DFT results

When the Ti_{Al} defect in magnesium aluminum oxide spinel (substituted fraction x = 1/16) is calculated with DFT-PBEsol, the net magnetic moment of the simulation cell (spin only) is 1 μB and the maximum local spin moment is 0.744 μB.
We ran DFT-PBEsol on the neutral V_{Pr} defect in CoGePr [P4/nmm, no. 129] (calculated in a cell of 24 atoms) (remark: doubtful) and found that its average outward relaxation of the first-neighbor shell around the defect is -0.037 Å and its maximum host-atom displacement Δr_max is 0.074 Å.
When Ga substituting for Si (site 2 of 2) in MgBeSi2As4 [I-4] (1 in 10) is calculated with rMS-RPBEl (remark: doubtful: it includes the strain energy of another functional's geometry), the substitution energy E_sub is 0.25 eV.
When ScZrZn2 [P4/mmm] is calculated with DFT-r2SCAN, the average DOS within approximately ±0.2 eV of the Fermi level is 0.794 states/eV per atom and the average band velocity magnitude at EF is 2.578 10⁵ m/s.